First-principles data

| Crystal | Case | Method | Remark | Result |
|---|---|---|---|---|
| α-cristobalite SiO2(101) with 4.9 single silanols per nm² | reaction O-SiHCl2* + H2O → O-SiCl2(OH)* + H2 (co-reactant's ligand exchange; following O-H* + SiHCl3 → O-SiHCl2* + HCl; the grafted Si is bonded to one O of the surface), 1.63 nm² cell | r2SCAN+rVV10 | - | length of the new Si-O bond in the product 1.62 Å; length of the new H-O bond in the product 0.97 Å |
| amorphous InGaZnO4 with 6.9 OH per nm² | reaction O-H* + SiH2I2 → O-SiH2I* + HI (first ligand exchange), 1.16 nm² cell | r2SCAN+rVV10 | one patch of a glass that a learned potential made | length of the new Si-O bond in the product 1.60 Å |